Calculated properties

TeO₂(HO₂)₂(OH)₂²⁻ (aq), octahedral, singlet, ligand bound by 2 O, protonated at O ×2; ligand, in any protonation state: peroxide / B3LYP-D4/C-PCM with 12 explicit outer waters / average Te–O bond distance to the ligand: 2.115 Å / mean Te–oxo bond distance: 1.891 Å / average Te–OH bond length: 1.980 Å / number of solute–outer water hydrogen bonds with the solute as donor: 2 / number of hydrogen bonds accepted from outer-sphere water molecules: 10